First-principles data

Calculations on Ir substituting for Pt in PtPd3P (C2/m) (1 in 6) with r2SCAN+SOC yield an electronic DOS in a window of about ±0.4 eV centered on the Fermi energy of 0.482 states/eV per atom.